1. Ba₄N₂HBr (R-3m, rhombohedral), (0001)-plane biaxial strain: +1.5%, cell clamped out of plane: GGA-PBEsol (remark: without LO-TO splitting) highest zone-center phonon frequency 684 cm-1
2. BeCdO₂ (I-42d, tetragonal), P = 6 GPa: mBEEF volume 10 Å³/atom